[HSE06 ΔSCF on r²SCAN+rVV10 geometries] (NH₂ + H)/Si(100)-(2×1) (one pair per dimer, all NH₂ on one side of the row), surface Si atom (bonded to 4 Si; 2.9 Å below the surface's top heavy atom; one of 8 alike): core-level Si 2p3/2 binding energy (from the vacuum level, calibrated to one measured line) = 103.23 eV, core-level Si 2p3/2 binding-energy shift (relative to the substrate's own line) = -0.13 eV
[r²SCAN ΔSCF on r²SCAN+rVV10 geometries] trimethylsilylated α-cristobalite SiO₂(101) (2.4 OSiMe3/nm², 2.4 OH/nm²), surface Si atom (bonded to O and 2 C, and to O of the adsorbate; 1.3 Å below the adsorbate-free surface's top heavy atom) beside reacted H2O2 (split into CH4O (with CH3 from the slab, with no bond to the surface) and OH (on Si)), at a coverage of 0.61/nm² (remark: its lab check passed, but had no case like this; one of several forms of this termination; other products may be lower): core-level Si 2p3/2 binding energy (from the vacuum level of the adsorbate-free surface, calibrated to one measured line) = 105.91 eV, core-level Si 2p3/2 binding-energy shift (relative to the substrate's own line) = -1.93 eV, initial-state part of the Si 2p3/2 shift (relative to the substrate's own line) = -1.83 eV, final-state (screening) part of the Si 2p3/2 shift (relative to the substrate's own line) = -0.10 eV